Calculated properties

When Au1 Cl4 K5 (space group C2/m, #12) is calculated with HSE12s+SOC, the theoretical electronic band gap is 3.6 eV.
When In3 Ru1 (space group Pnma, #62) is calculated with DFT-HSE06, the theoretical electronic band gap is 0.0 eV.
We ran DFT-HSE06 on a (11-20) slab of Au1 Sb1 (space group R-3m, #166) (4.1 Å thin film) and found that its theoretical electronic band gap is 0.0 eV.
When Au3 Cu7 (space group C2/m, #12) is calculated with HSEsol, the theoretical electronic band gap is 0.0 eV.
We ran DFT-HSE06 on a (11-20) slab of C4 Mo1 Ti2 Zr1 (space group R3m, #160) (6.2 Å thin film) and found that its theoretical electronic band gap is 0.0 eV.
We ran vdW-DF2 on a (010) slab of Pd5 Se1 (space group C2/m, #12) (10.8 Å thin film) and found that its theoretical electronic band gap is 0.0 eV.
When the (110) surface of MgHN (space group Ama2) (3.5 Å film) is calculated with HISS, the theoretical electronic band gap is 3.7 eV.
We ran DFT-HSE06 on a sheet of PtSn2V2Se10 (space group Cm) (1 layer) (remark: not the ground state) and found that its theoretical electronic band gap is 0.0 eV.
When a (010) slab of Ag3 Al2 Ga1 (space group Pmmn, #59) (8.7 Å thin film) is calculated with DFT-HSE06, the theoretical electronic band gap is 0.0 eV.
When the (110) surface of ScCuSe2 (space group C2/m) (11.1 Å film) is calculated with DFT (LDA), the theoretical electronic band gap is 1.0 eV.
We ran DFT-PBEsol on a (110) slab of Au1 Ca1 La1 Zn1 (space group F-43m, #216) (7.7 Å thin film) and found that its theoretical electronic band gap is 0.0 eV.
When Cu3 Mo4 O12 Y1 (space group Im-3, #204) is calculated with DFT-HSE06, the theoretical electronic band gap is 0.0 eV.
We ran SCAN on Ag1 As1 Pb1 S3 (space group P2_1/c, #14) and found that its theoretical electronic band gap is 1.5 eV.
We ran BEEF-vdW on the (100) surface of Ag7Cu2 (space group C2/m) (17.3 Å film) and found that its theoretical electronic band gap is 0.0 eV.
When a (111) film of Pt (about 9 Å thick, with Ni for the outermost Pt) is calculated with DFT-HSE06, the theoretical electronic band gap is 0.0 eV.
When In1 O4 Ta1 (space group Cmmm, #65) is calculated with r2SCAN+D3(BJ)-ATM, the theoretical electronic band gap is 3.1 eV.